{"formula": "TiSiC2", "sg": "Cm", "case": "constrained to the ZrSiC2 lattice", "xc": "DFT-LDA", "average nearest-neighbor distance ⟨d_NN⟩ [angstrom]": 1.965, "mean first-shell distance ⟨R⟩ for the Ti site [angstrom]": 2.210}
{"formula": "In3AlN3As", "sg": "Pm", "case": "constrained to the In3AlN3P lattice", "xc": "DFT (PBEsol)", "average nearest-neighbor distance ⟨d_NN⟩ [angstrom]": 2.097, "mean bond length between the As site and its 4 nearest neighbours [angstrom]": 2.486}
{"formula": "ordered CdSe0.4Te0.6", "sg": "I-4m2", "case": "+2.4% [110]/[001] shear strain", "xc": "DFT (PBEsol)", "average nearest-neighbor distance ⟨d_NN⟩ [angstrom]": 2.713, "distance from tellurium to the closest atom in its first coordination shell [angstrom]": 2.785, "longest Te bond length in the first coordination shell [angstrom]": 2.798}
{"formula": "BaAg2ZrTe4", "sg": "Cmm2", "case": "+1% strain along the [010] axis, no transverse cell relaxation", "xc": "DFT (PBE)", "average nearest-neighbor distance ⟨d_NN⟩ [angstrom]": 2.845, "distance from barium to the closest atom in its first coordination shell [angstrom]": 3.331, "longest Ba bond length in the first coordination shell [angstrom]": 3.815}
{"formula": "germanium monosulfide (GeS)", "sg": "Fm-3m", "case": "constrained to the GeSe lattice", "xc": "DFT (PBE)", "average nearest-neighbor distance ⟨d_NN⟩ [angstrom]": 2.830, "mean bond length between the S site and its 6 nearest neighbours [angstrom]": 2.830}
{"formula": "In5NAs4", "sg": "R3m", "case": "+6.75% [0001]/[1-100] shear strain", "xc": "r2SCAN meta-GGA", "average nearest-neighbor distance ⟨d_NN⟩ [angstrom]": 2.488, "distance from indium to the closest atom in its first coordination shell [angstrom]": 2.163, "longest In bond length in the first coordination shell [angstrom]": 2.645}
{"formula": "Ba2ZrPbO6", "sg": "P4/mmm", "case": "constrained to the Ba2TiPbO6 lattice", "xc": "DFT (PBEsol)", "average nearest-neighbor distance ⟨d_NN⟩ [angstrom]": 2.228, "mean bond length between the Zr site and its 6 nearest neighbours [angstrom]": 2.057}
{"formula": "TiGeO4", "sg": "P-4m2", "case": "constrained to the HfGeO4 lattice", "xc": "DFT (PBE)", "average nearest-neighbor distance ⟨d_NN⟩ [angstrom]": 1.912, "mean bond length between the Ti site and its 4 nearest neighbours [angstrom]": 1.907}